First-principles data

compound & space group & system & method & formation energy [eV] \\
\hline
ScRh6As4 & P-6m2 & neutral As vacancy (9-fold site), 33-atom cell, from the pure elements & PET-OMAD-S (machine-learned potential) & 2.57 \\